Computed values

With HSE, we obtain for an O vacancy holding one H in amorphous InGaZnO4 of low density (4.75 g/cm³) (Fermi level at the conduction band minimum, against ½O2 and ½H2) (remark: a learned potential made the glass; not checked against measurements) a formation energy standard deviation among defect sites, charge +1 of 0.41 eV.